DFT results

formula, symmetry, case, functional, remark, result
α-Al2O3, R-3c, "Na on Al's site, charge -2, no free-carrier scattering, 1e20 defects/cm³, averaged over directions", HSE06 (partly with r2SCAN force constants) + T-matrix and Boltzmann transport, the same calculation in r2SCAN missed its lab check on dopants that give free carriers; the defect's scattering is probably a little low, 300 K lattice thermal conductivity with phonon MFPs boundary-limited to 20 nm 11.2 W/mK; 300 K lattice thermal conductivity with phonon MFPs boundary-limited to 100 nm 18.3 W/mK; 300 K lattice thermal conductivity with phonon MFPs boundary-limited to 1000 nm 27.0 W/mK
zinc-blende GaP, F-43m, "Sn on P's site, charge -1, no free-carrier scattering, 1e20 defects/cm³", HSE06 (partly with r2SCAN force constants) + T-matrix and Boltzmann transport, the same calculation in r2SCAN missed its lab check on dopants that give free carriers, LTC at 300 K with the defect modelled solely by its mass difference ΔM 49.3 W/mK
wurtzite AlN, P63mc, "Ge on Al's site, charge +1, no free-carrier scattering, 1e20 defects/cm³, averaged over directions", PBEsol (partly with r2SCAN force constants) + T-matrix and Boltzmann transport, the same calculation in r2SCAN missed its lab check on dopants that give free carriers; the defect's scattering is probably a little low, lattice thermal conductivity κL at 300 K including only the force-constant perturbation of the defect 294 W/mK
3C-SiC, F-43m, "Er on C's site, charge +3, Er relaxed off the site, like an interstitial beside a vacancy, no free-carrier scattering, 1e20 defects/cm³", PBEsol (partly with r2SCAN force constants) + T-matrix and Boltzmann transport, "the same calculation in r2SCAN missed its lab check on dopants that give free carriers; the defect's scattering is probably a little low; may not be converged in the phonon mesh; from a small supercell, whose images affect the defect strongly", lattice thermal conductivity κL at 300 K including only the force-constant perturbation of the defect 174 W/mK
zinc-blende InP, F-43m, "Ru on In's site, charge +1, no free-carrier scattering, 1e20 defects/cm³", r2SCAN + T-matrix and Boltzmann transport, this method missed its lab check on dopants that give free carriers; the defect's scattering is probably a little low, 300 K lattice thermal conductivity with phonon MFPs boundary-limited to 20 nm 3.89 W/mK; 300 K lattice thermal conductivity with phonon MFPs boundary-limited to 100 nm 8.86 W/mK; 300 K lattice thermal conductivity with phonon MFPs boundary-limited to 1000 nm 19.5 W/mK
cubic BAs, F-43m, "Zn on B's site, charge -1, no free-carrier scattering, 1e20 defects/cm³", PBEsol (partly with r2SCAN force constants) + T-matrix and Boltzmann transport, the same calculation in r2SCAN missed its lab check on dopants that give free carriers, 300 K lattice thermal conductivity with phonon MFPs boundary-limited to 20 nm 18.1 W/mK; 300 K lattice thermal conductivity with phonon MFPs boundary-limited to 100 nm 47.8 W/mK; 300 K lattice thermal conductivity with phonon MFPs boundary-limited to 1000 nm 93.2 W/mK
magnesium oxide (MgO), -, "Ce-for-Mg substitution, q = +2, defect density 1×10²⁰ cm⁻³, without phonon-carrier scattering", r2SCAN + T-matrix and Boltzmann transport, this method missed its lab check on dopants that give free carriers; the defect's scattering is probably a little low, lattice thermal conductivity κL at 300 K including only the force-constant perturbation of the defect 40.3 W/mK
corundum-type gallium(III) oxide, -, "Ge-for-Ga substitution, q = +1, defect density 1×10²⁰ cm⁻³, without phonon-carrier scattering", PBEsol (partly with r2SCAN force constants) + T-matrix and Boltzmann transport, the same calculation in r2SCAN missed its lab check on dopants that give free carriers; the defect's scattering is probably a little low, κ_lat perpendicular to c at 300 K 14.8 W/mK; κL ∥ c at 300 K 15.4 W/mK
zinc blende aluminum phosphide, -, "F-for-P substitution, charge state 0, optimized geometry with off-center F, similar to an interstitial-vacancy complex", r2SCAN + T-matrix and Boltzmann transport, this method missed its lab check, "lattice heat conductivity for 1 × 10¹⁷ defects per cubic centimetre at 300 K 106 W/mK; κL at 300 K with 1 × 10¹⁸ defects/cm³ 103 W/mK; κph (T = 300 K, n_def = 1 × 10¹⁹ cm⁻³) 86.4 W/mK; κph (T = 300 K, N_def = 1 × 10²⁰ cm⁻³) 42.9 W/mK; kL (300 K, defect conc. 1e21 cm⁻³) 15.4 W/mK"
baddeleyite-type hafnia, -, "C-for-O substitution, 1×10²⁰ cm⁻³ defects of net charge +4, carbon displaced on relaxation to a quasi-interstitial position by the empty threefold oxygen site, scattering by free electrons and holes omitted, a-axis shortest and c-axis longest", PBEsol (partly with r2SCAN force constants) + T-matrix and Boltzmann transport, the same calculation in r2SCAN missed its lab check on dopants that give free carriers; the defect's scattering is probably a little low; the host's anharmonic force constants fit less well than usual, "κL along a at 300 K 8.83 W/mK; lattice contribution to the thermal conductivity along [010] at 300 K 9.86 W/mK; κph (⊥ ab, T = 300 K) 7.89 W/mK"
bixbyite indium(III) oxide, Ia-3, "interstitial Mg atom, q = +2, defect density 1×10²⁰ cm⁻³, without phonon-carrier scattering", r2SCAN + T-matrix and Boltzmann transport, this method missed its lab check on dopants that give free carriers; the defect's scattering is probably a little low, 300 K lattice thermal conductivity with phonon MFPs boundary-limited to 20 nm 3.32 W/mK; 300 K lattice thermal conductivity with phonon MFPs boundary-limited to 100 nm 5.38 W/mK; 300 K lattice thermal conductivity with phonon MFPs boundary-limited to 1000 nm 9.11 W/mK
gallium nitride (GaN), -, "Fe-for-Ga substitution, charge state +1, 4 unpaired electrons, free-carrier scattering neglected, directionally averaged", PBEsol (partly with r2SCAN force constants) + T-matrix and Boltzmann transport, "the same calculation in r2SCAN missed its lab check on dopants that give free carriers; the defect's scattering is probably a little low; leaves out scattering by the defect's spin or reorientation; from a small supercell, whose images affect the defect strongly; sensitive to a small gap between the defect's levels", "lattice heat conductivity for 1 × 10¹⁷ defects per cubic centimetre at 300 K 224 W/mK; κL at 300 K with 1 × 10¹⁸ defects/cm³ 221 W/mK; κph (T = 300 K, n_def = 1 × 10¹⁹ cm⁻³) 198 W/mK; κph (T = 300 K, N_def = 1 × 10²⁰ cm⁻³) 111 W/mK; kL (300 K, defect conc. 1e21 cm⁻³) 35.5 W/mK"